Calculated properties

At the PBEsol+DMFT level, AlPd7 (Fm-3m) (keeping the Ag7Al lattice) shows a largest screened d-shell local moment in the paramagnetic phase of 0.094 Bohr magnetons, a maximum equal-time d-shell moment of 0.712 Bohr magnetons and a ratio of the quasiparticle effective mass to the band mass of 1.192.
According to WC, AlB2-type magnesium diboride (+1.5% [1-100]/[11-20] shear strain) (remark: without LO-TO splitting) has a highest phonon wavenumber at q = 0 (without LO–TO splitting) of 683 cm^-1.
At the DFT (LDA) level, AlCo4Nb (F-43m) shows an E_form of -0.3 eV/atom.
According to DFT-PBEsol, AlGa7N5As3 (P3m1) (ε_biax = -1.5% in the (0001) plane) has a lowest zone-center optical phonon frequency (negative if imaginary) of 36.48 cm^-1.
According to DFT-r2SCAN, Ag3Ni3O4 (R-3m) has a lowest zone-center optical phonon frequency (negative if imaginary) of 51.64 cm^-1.
At the DFT-PBEsol level, Ga3Co2Mn (P4/mmm) shows a C13 of 153.4 GPa, a C33 of 190.8 GPa, a C44 of 120.8 GPa, a max. atomic spin moment m_s of 2.347 Bohr magnetons, a Poisson's ratio ν_H in the Hill approximation of 0.304 and a polycrystalline P-wave velocity of 5.621 km/s.
At the DFT-r2SCAN level, Au3NbMg2 (P4/mmm) shows a mean atomic volume of 17 Å3/atom.
At the DFT-HSE06 level, BeKN (Cmce) shows a calculated E_g^dir of 2.701 eV.
According to HISS, La3CuGe3 (Imm2) (-2% biaxial strain in the (001) plane) has a mean atomic volume of 24 Å3/atom.
According to DFT-r2SCAN, lithium orthophosphate (P-3m1) (remark: doubtful) has a hole eff. mass (directional harmonic avg.) of 3.242 mₑ.
According to r²SCAN+D3(BJ), SnNaAs (P63mc) has an E_form of -0.4 eV/atom.
According to DFT (LDA), NbMnRuIr (F-43m) (+1% biaxial strain in the (111) plane) has a calculated energy band gap of 0.0 eV.
At the DFT-PBEsol level, ZrPd2Ga (Fm-3m) (remark: without LO-TO splitting) shows a highest phonon wavenumber at q = 0 (without LO–TO splitting) of 183 cm^-1.
At the DFT-HSE06 level, Al2In2PSb3 (P-4m2) shows a calculated E_g^dir of 1.108 eV.
According to DFT-PBEsol, Bi2Mn2Ba (I4/mmm) (under an applied pressure of 1.5 GPa) has a lowest zone-center optical phonon frequency (negative if imaginary) of 45.96 cm^-1.
At the DFT-PBEsol level, Cu2CaSiS4 (I-42m) shows a compression modulus of 68 GPa.